silicon (100) surface (2×1) whose dimers each carry one hydrogen atom and one NH2 group, with all the groups on the same side of the row, I atom (no bond to the surface; accepting 2 H bonds from N) of reacted SiH2I2 (split into H2ISi (on N) and I (with no bond to the surface)), adsorbed at an areal density of 0.85/nm²; HSE06 ΔSCF on r²SCAN+rVV10 geometries (remark: its lab check passed, but had no case like this; other products may be lower); binding energy Eb of the iodine 3d5/2 level with respect to the vacuum level of the surface without adsorbates (calibrated to one measured line): 622.36 eV
dimerized (100) surface of Si0.5Ge0.5 with (2×1) periodicity and one chlorine atom adsorbed on each dimer atom, I atom (in H2ISi; bonded to Si) of reacted SiH2I2 (split into ClH2ISi (with Cl from the slab, with no bond to the surface) and I (on Ge)), adsorbed at an areal density of 0.82/nm²; HSE06 ΔSCF on r²SCAN+rVV10 geometries (remark: its lab check passed, but had no case like this; one random arrangement of the alloy; other products may be lower); binding energy Eb of the iodine 3d5/2 level with respect to the vacuum level of the surface without adsorbates (calibrated to one measured line): 625.72 eV
α-cristobalite SiO2(101) slab with single (Q3) silanols at a coverage of 4.9 nm⁻², I atom (bonded to Al; accepting an H bond from O; one of 3 alike) of intact adsorbed AlI3, adsorbed at an areal density of 0.61/nm²; PBEsol ΔSCF on r²SCAN+rVV10 geometries (remark: its lab check passed, but had no case like this); binding energy Eb of the iodine 3d5/2 level with respect to the vacuum level of the surface without adsorbates (calibrated to one measured line): 625.66 eV
uncovered (110) face of molybdenum, I atom (bonded to H, and to 2 Mo of the surface) of intact adsorbed HI, adsorbed at an areal density of 0.89/nm²; RPBE ΔSCF on r²SCAN+rVV10 geometries (remark: its lab check passed, but had no case like this; at best metastable, as a reacted form is lower); I 3d5/2 core-level binding energy relative to EF (calibrated against one experimental peak): 620.95 eV